Computed values

rhombohedral Ba$_2$RhNi [R3m, no. 160]
functional: r²SCAN
theoretical energy gap: 0.00 eV

TlSnCl3 [R-3], neutral Sn vacancy, 30-atom cell, from the pure elements
functional: MS-PBEl
remark: doubtful: it includes the strain energy of another functional's geometry
defect formation enthalpy ΔH$_f$: 0.54 eV